Calculated properties

AM05 gives Mn substituting for Nb in rhombohedral KNbO3 (R3m) (1 in 7) a theoretical largest energy gap near the Fermi level of 1.174 eV and a theoretical E_LUMO − E_HOMO of 0.000 eV.

r2SCAN+D3(BJ) predicts that P substituting for Te in MgCd3Se2Te2 (Cmm2) (1 in 8) has a theoretical largest energy gap near the Fermi level of 1.385 eV and a theoretical E_LUMO − E_HOMO of 0.000 eV.